First-principles data

1. (100) surface of tetragonal (P42/nmc) HfO2, indexed on the primitive cell, with water at a chemical potential of -1.0 eV from a free molecule's energy at 0 K, lowest termination found: r²SCAN+rVV10 (remark: this method missed its lab check) surface energy 1.14 J/m²
2. polar orthorhombic Hf0.5Zr0.5O2 (Pca2_1) (111) surface, polar axis c, bare, lowest termination found, mean of both sides, with O²⁻ added on the polarization's positive face and O²⁻ taken off on its negative one: r²SCAN+rVV10 (remark: not checked against measurements) surface energy 1.60 J/m²
3. (201) surface of antipolar orthorhombic (Pbca) ZrO2, long axis a, with water at a chemical potential of -1.5 eV from a free molecule's energy at 0 K, lowest termination found: r²SCAN+rVV10 (remark: this method missed its lab check) surface energy 1.60 J/m²